DFT results

When free-standing rs-GaN(110) (bulk space group Fm-3m, thickness of 10 cation layers) (adsorbate-free) is calculated with r2SCAN+rVV10 (remark: not checked against measurements; only metastable; rough), the ΔE(S→T) is 1.5 eV.